First-principles data

According to vdW-DF2, Ti2TaNi2Al5 in P4/mbm has an average DOS within approximately ±0.4 eV of the Fermi level of 0.634 states/eV per atom.
At the AM05 level, LaZrN2 in R-3m, No. 166 shows an average DOS within approximately ±0.4 eV of the Fermi level of 0.277 states/eV per atom.